(Be, Si)-codoped w-AlN with Be on 8.33% and Si on 8.33% of cation sites (stress-free, one Al40Be4Si4N48 SQS, homogeneous ferroelectric reversal along the path through the layered-hexagonal nonpolar reference) was studied in r2SCAN+rVV10, where its mean travel of the anions relative to the cations equals 1.161 Å and its effective charge of an anion over its travel equals -2.98 e.
Within r2SCAN+rVV10, ZrO2, polar orthorhombic phase (Pca21) ((101) film, +1% biaxial strain, homogeneous switching via Pbcm with O crossing the cation planes) is found to have a mean travel of the anions relative to the cations of 0.715 Å and an effective charge of an anion over its travel of -2.03 e.
Ga,V-codoped polar orthorhombic ZrO2 (Pca2₁) with 3.12% Ga and 3.12% V on the cation sites (stress-free, one SQS (Zr30GaVO64), homogeneous switching, polar layers become spacers and spacers become polar) was studied in r2SCAN+rVV10, where its mean travel of the anions relative to the cations equals 0.495 Å and its effective charge of an anion over its travel equals -1.96 e.
polar o-Hf0.5Zr0.5O2 with 6.25% of the cations replaced by Lu and 1.56% of the O sites left vacant as compensation (uniform switching with polar-spacer interchange, (001) film, ε_biax = +2%, one quasirandom Hf15Zr15Lu2O63 cell) was studied in r2SCAN+rVV10, where its mean travel of the anions relative to the cations equals 0.495 Å and its effective charge of an anion over its travel equals -1.87 e.
Within r2SCAN+rVV10, polar orthorhombic (Pca21) ZrO2 with Ca on 6.25% of the cation sites and Ta on 12.5% of the cation sites (stress-free, one quasi-random Zr26Ta4Ca2O64 cell, uniform polarization reversal through the tetragonal structure) is found to have a mean travel of the anions relative to the cations of 0.554 Å and an effective charge of an anion over its travel of -1.96 e.